First-principles data

NiCoIrAl3 [P4mm, no. 99] was studied in DFT-r2SCAN (remark: doubtful: it includes the strain energy of another functional's geometry), where its formation energy from the elements equals -0.8 eV atom⁻¹.
PtTl2 [I4/mcm, no. 140] was studied in PET-OMat-S (machine-learned potential), where its formation energy from the elements equals -0.1 eV atom⁻¹.
Within rev-vdW-DF2, SnPbSSe [P3m1, no. 156] is found to have a formation energy from the elements of -0.4 eV atom⁻¹.
Na2ScBiSb [P4/nmm, no. 129] was studied in DFT-r2SCAN (remark: doubtful: it includes the strain energy of another functional's geometry), where its formation energy from the elements equals -0.2 eV atom⁻¹.